Calculated properties

* H–Si(100)(2×1) with one Si–H bond per dimer atom, surface Si atom (bonded to 3 Si, and to Ga of the adsorbate; level with the adsorbate-free surface's top heavy atom) beside the adsorbed product of the step Si-H* + GaMe3 → Si-GaMe2* + CH4, surface coverage 0.85 nm⁻²: HSE06 ΔSCF on r2SCAN+rVV10 geometries (remark: its lab check passed, but had no case like this; the product may have lower forms) core-level Si 2p3/2 binding energy (from the vacuum level of the adsorbate-free surface, calibrated to one measured line) 103.78 eV, core-level Si 2p3/2 binding-energy shift (relative to the substrate's own line) -0.13 eV
* hydrolysis of the Si-H bond of Si(GeH3)2(OH)-H (SiGe cluster model) in water, model with 3 extra explicit waters, reacting associatively in pure water: LC-ωPBE-D3(BJ)/SMD//B3LYP-D4 (remark: this method missed its lab check) Gibbs energy of the reactant complex relative to the separated reactants (25 °C) 9.2 kJ/mol, Gibbs energy of the intermediate relative to the separated reactants (adduct, 25 °C) 96.5 kJ/mol, Gibbs energy of the second transition state relative to the separated reactants (Si-H breaks and H transfer, 25 °C) 103.1 kJ/mol, Gibbs energy of the product complex relative to the separated reactants (25 °C) -60.2 kJ/mol
* amorphous Al2O3 with 7.2×10¹⁴ OH/cm², Mo(CO)6 adsorbed on a full inhibitor layer of ethanol (bound by EtOH + OH* → C2H5O* + H2O; 5.4 per nm²), surface cell area 1.11 nm²: r2SCAN+rVV10 (remark: not checked against measurements; one patch of a glass that a learned potential made; the slab has a lower form) molecular adsorption energy (negative if bound) -0.59 eV
* β-N4Si3 (P63/m), Na atom occupying a Si lattice site, direction-averaged, q = -3, n_def = 1e20 cm⁻³, carrier-phonon scattering not included: HSE06 (partly with r2SCAN force constants) + T-matrix and Boltzmann transport (remark: the same calculation in r2SCAN missed its lab check on dopants that give free carriers; the defect's scattering is probably a little low; this method makes the pure crystal's conductivity far too high) lattice thermal conductivity at 200 K 88.7 W/(m K), lattice thermal conductivity at 400 K 53.1 W/(m K), lattice thermal conductivity at 600 K 40.0 W/(m K)
* single Cu adatom on Mo(110) with 0.25 ML Ta substituted into the top layer: RPBE (remark: the same calculation in r2SCAN+rVV10 missed its lab check on metal adatoms; the added element's arrangement is assumed) adsorption energy from the free atom (negative if bound) -3.030 eV
* SiHCH3* → CH3* + SiH* on Si-terminated TaSi2(10-12): rev-vdW-DF2 (remark: not checked against measurements; the surface itself rearranges) reaction energy (each species adsorbed separately) 0.10 eV
* GaN(10-10), with one OH on each top Ga and one H on each top N, band of the torsion of OH bonded to Ga (mixed with the skeletal bend at NH bonded to three Ga; 6 modes per cell), 1.0 nm² cell: DFT (PBEsol) (remark: less sure, as it couples to atoms that were held) harmonic wavenumber (intensity-weighted mean) 500 cm-1
* unimolecular decomposition PHF⁻ → F⁻ + PH in vacuum: ωB97M-V//ωB97X-D3(BJ) (remark: not checked against measurements) dissociation energy at 0 K 2.48 eV